Simulation summary

With DFT-PBEsol, we obtain for B2 TiRu (remark: without LO-TO splitting) a highest Γ-point phonon frequency of 231 cm^-1.

With PET-OMat-S (machine-learned potential), we obtain for Si₄C₃Ge in I4̄2m, no. 121 ([110] axis strained uniaxially by +1%) a mean atomic volume of 13 Å^3/atom.

With DFT (LDA), we obtain for SnSe₂O₆ in P2₁/c, no. 14 (+2.4% (100) biaxial strain) an energy difference ΔE with respect to the unstrained lattice of 2.483 meV per atom and an avg. in-plane stress (+ = tension) of 1.162 GPa.

Calculations on WAl₅ in R32, no. 155 ([11̄00] axis strained uniaxially by +3.6%) with DFT-r2SCAN yield a mean atomic volume of 15 Å^3/atom.

Calculations on Ta₂AlB in P6₃/mmc, no. 194 with DFT-HSE06 yield a computed energy gap of 0.0 eV.

With vdW-DF-C09, we obtain for BaCd₂AgGe in I4mm, no. 107 an average DOS within approximately ±0.2 eV of the Fermi level of 0.368 states/eV per atom.

Calculations on ordered Ag₂Si₀.₅Ge₀.₅S₃ in Cm, no. 8 with PET-OMat-S (machine-learned potential) yield an incompressibility of 52 GPa.

Calculations on Ca₂Y₂AgAuTe₆ in Amm2, no. 38 (+1% (001) biaxial strain) with DFT-HSE06 yield a computed minimum direct energy gap of 1.567 eV.

With optB88-vdW, we obtain for In₂TiCl₆ in C2/m, no. 12 a computed minimum direct energy gap of 1.543 eV.

Calculations on Y₂ScGaN in P4/mmm, no. 123 with DFT-PBEsol yield a mean atomic volume of 19 Å^3/atom.

Calculations on ordered Cd₀.₆Mg₀.₄Te in I4̄m2, no. 119 with PET-OMAD-S (machine-learned potential) yield a direction-averaged lattice contribution to the thermal conductivity at 300 K of 4.143 W/m-K, a phonon thermal conductivity κ_ph in the plane normal to c at 300 K of 4.636 W/m-K and a directionally averaged lattice thermal conductivity at 300 K without isotope scattering of 4.206 W/m-K.

With PET-OMat-S (machine-learned potential), we obtain for RuCo₂NiSi₈ in P4/mmm, no. 123 (+2% (001) biaxial strain) a mean atomic volume of 14 Å^3/atom.

With DFT-PBEsol, we obtain for AuAg₂Sn in I4̄m2, no. 119 (remark: without LO-TO splitting) a highest Γ-point phonon frequency of 144 cm^-1.

With DFT-HSE06, we obtain for Ag₂PbGeS₂Se₂ in C2, no. 5 a conduction-band effective mass of 0.61 m₀.

With r2SCAN-L, we obtain for BaCuAs in P6̄m2, no. 187 a ΔE_f of -0.9 eV atom⁻¹.

With DFT-r2SCAN, we obtain for Mg3SiO in Pm-3m a lowest optical-branch frequency at the BZ center (negative for an imaginary mode) of 176.4 cm^-1.

Calculations on AuAg in C2/m, no. 12 with DFT-r2SCAN yield an average DOS within approximately ±0.4 eV of the Fermi level of 0.252 states/eV per atom and an ω_max(Γ) of the simulation cell of 152.4 cm^-1.

With DFT-r2SCAN, we obtain for Cr4Ru in I4/m (-2% biaxial strain in the (001) plane) (remark: without LO-TO splitting) a highest Γ-point phonon frequency of 338 cm^-1.

With AM05, we obtain for GaAl₂P₃ in P3m1, no. 156 ([0001] axis strained uniaxially by -0.8%) an energy difference ΔE with respect to the unstrained lattice of 0.628 meV per atom and a longitudinal stress in uniaxial tension (+) or compression (−) of -1.203 GPa.

Calculations on Hf₄BN₃ in Pm3̄m, no. 221 with SCAN yield an average DOS within approximately ±0.2 eV of the Fermi level of 0.263 states/eV per atom.

Calculations on ordered Sn₀.₃Ge₀.₃Si₀.₄ in R3m, no. 160 with DFT-r2SCAN (remark: without LO-TO splitting) yield a highest Γ-point phonon frequency of 418 cm^-1.

With DFT-r2SCAN, we obtain for Mg₄LaY in F4̄3m, no. 216 a cell parameter a of 8.670 Å, a ρ of 3.313 g/cc, a mean nearest-neighbour (NN) spacing of 3.236 Å, a d_min(Mg–first shell) of 3.058 Å and a d_max from Mg to its first coordination shell of 3.073 Å.

Calculations on Cs₂PbBrI₃ in Immm, no. 71 (+1.6% biaxial strain parallel to (001), zero out-of-plane strain) with SevenNet-l3i5+D3(BJ) (machine-learned potential) yield an energy difference ΔE with respect to the unstrained lattice of 2.909 meV per atom and an avg. in-plane stress (+ = tension) of 0.558 GPa.

Calculations on ordered Cd₀.₅Zn₀.₅S₀.₇₅Te₀.₂₅ in R3m, no. 160 (-1% (0001) biaxial strain) with MACE-MPA-0 (machine-learned potential) yield a mean atomic volume of 25 Å^3/atom.